Q: What does rSCAN give for YAgCuSn in F-43m (on the lattice of YAgCuPb)?
A: The density of states within about 0.2 eV of the Fermi level is 0.330 states/eV per atom.

Q: What does DD-r2SCANH+SOC give for C4H4I2HgN2 in C2/c?
A: The calculated band gap is 3.33 eV.

Task: estimate the rev-vdW-DF2 result for WSeTe in P-3m1 (C2/m order with 10% unlike pairs).
Answer: volume 23.0 Å³ per atom

Q: What does DFT (PBEsol) give for Au<sub>8</sub>Sn<sub>3</sub> in C2/m?
A: The density of states within about 0.4 eV of the Fermi level is 0.329 states/eV per atom.